Simulation summary

Crystal & System & Theory & Remark & net Bader charge on the Si atom involved in the reaction at the transition state [e] & net Bader charge on the H atom involved in the reaction at the transition state [e] \\
\hline
α-cristobalite SiO2(101) with 4.9 single silanols per nm² & etch step (*O)2Si(OH)2 + HCOOH(g) → (*O)Si(OCHO)(OH)2 + *OH (HCOOH breaking the Si-O back bond; once the site has reacted with 1 H2O), 1.63 nm² cell & r²SCAN+rVV10 & charges from the smooth valence density & 3.23 & 0.69 \\